hybrid DFT (HSE06) gives AgCuHgSnS4 (I-4) a mean atomic volume of 23.2 Å³ per atom.

hybrid DFT (HSE06) gives Mo2BP (P63/mmc) a mean atomic volume of 12.6 Å³ per atom.

DFT (PBEsol) predicts that In5AlAs3Bi3 (#156) has a mean atomic volume of 31.9 Å³ per atom.

r2SCAN+D3(BJ) predicts that GaAl2BN4 (#82) (at a pressure of 4 GPa) has a mean atomic volume of 9.2 Å³ per atom.